Calculated properties

tetragonal Ir2Be2Zn in I4/mmm, #139, (110) slab; DFT (r2SCAN) (remark: on (110), next to Ir); kinetic barrier to dissociative adsorption of CH4 gas with the r2SCAN meta-GGA: 0.44 eV; DFT-r2SCAN reaction barrier for CH4 dissociation from the adsorbed molecular precursor: 0.54 eV; ETS for CH4 dissociation in r2SCAN: 0.44 eV
hexagonal SrO in P63/mmc, #194, (11-28) slab; DFT (r2SCAN) (remark: on (11−28), C next to Sr, H to O and Sr); kinetic barrier to dissociative adsorption of CH4 gas with the r2SCAN meta-GGA: 0.38 eV; DFT-r2SCAN reaction barrier for CH4 dissociation from the adsorbed molecular precursor: 0.58 eV; ETS for CH4 dissociation in r2SCAN: 0.38 eV
BaHfN2 in P4/nmm, (001) surface; DFT (r2SCAN) (remark: on (001), C next to Ba, H to Ba and N); kinetic barrier to dissociative adsorption of CH4 gas with the r2SCAN meta-GGA: 0.39 eV; DFT-r2SCAN reaction barrier for CH4 dissociation from the adsorbed molecular precursor: 0.52 eV; ETS for CH4 dissociation in r2SCAN: 0.39 eV
La4Ni3IrAl4 in Pm, (10-1) surface; DFT (r2SCAN) (remark: on the second side of (10−1), C next to La and Ni, H to Ni); kinetic barrier to dissociative adsorption of CH4 gas with the r2SCAN meta-GGA: 0.57 eV; DFT-r2SCAN reaction barrier for CH4 dissociation from the adsorbed molecular precursor: 0.73 eV; ETS for CH4 dissociation in r2SCAN: 0.57 eV
trigonal La8(CN2)3N6 in P-31m, #162, (2-1-12) slab; DFT (r2SCAN) (remark: on (2−1−12), C next to La, H to La and N); kinetic barrier to dissociative adsorption of CH4 gas with the r2SCAN meta-GGA: 0.54 eV; DFT-r2SCAN reaction barrier for CH4 dissociation from the adsorbed molecular precursor: 0.70 eV; ETS for CH4 dissociation in r2SCAN: 0.54 eV
tetragonal ThSi2 in I41/amd, #141, (001) slab; DFT (r2SCAN) (remark: on (001), C next to Th, H to Si and Th); kinetic barrier to dissociative adsorption of CH4 gas with the r2SCAN meta-GGA: 1.66 eV; DFT-r2SCAN reaction barrier for CH4 dissociation from the adsorbed molecular precursor: 1.73 eV; ETS for CH4 dissociation in r2SCAN: 1.66 eV; r2SCAN energy of CH4 fragments coadsorbed on neighboring sites: 1.45 eV
orthorhombic Hf2Nb3AlSi2As in Pnma, #62, (011) slab; DFT (r2SCAN) (remark: on (011), next to Hf); kinetic barrier to dissociative adsorption of CH4 gas with the r2SCAN meta-GGA: 0.41 eV; DFT-r2SCAN reaction barrier for CH4 dissociation from the adsorbed molecular precursor: 0.78 eV; ETS for CH4 dissociation in r2SCAN: 0.41 eV
hexagonal Y2Th3Sn3 in P63/mcm, #193, (0001) slab; DFT (r2SCAN) (remark: on (0001), next to Y); kinetic barrier to dissociative adsorption of CH4 gas with the r2SCAN meta-GGA: 0.48 eV; DFT-r2SCAN reaction barrier for CH4 dissociation from the adsorbed molecular precursor: 0.79 eV; ETS for CH4 dissociation in r2SCAN: 0.48 eV